- Y<sub>2</sub>(CN<sub>2</sub>)<sub>3</sub> (R-3c), (01-12) slab: r2SCAN ionisation energy I at the semilocal level 6.55 eV, semilocal electron affinity χ = E<sub>vac</sub> − E<sub>C</sub> 2.15 eV
- LiNbO3-type ZnSnO<sub>3</sub> (R3c), (10-10) slab: r²SCAN+rVV10 ionisation energy I at the semilocal level 7.00 eV, semilocal electron affinity χ = E<sub>vac</sub> − E<sub>C</sub> 4.98 eV
- LiAlTe2 (I-42d), (110) surface, atoms: as cut: r²SCAN+rVV10 ionisation energy I at the semilocal level 5.39 eV, semilocal electron affinity χ = E<sub>vac</sub> − E<sub>C</sub> 2.85 eV
- KCuHfS<sub>3</sub> (Cmcm), (010) slab, atoms: as cut: r²SCAN+rVV10 ionisation energy I at the semilocal level 1.21 eV, semilocal electron affinity χ = E<sub>vac</sub> − E<sub>C</sub> 0.26 eV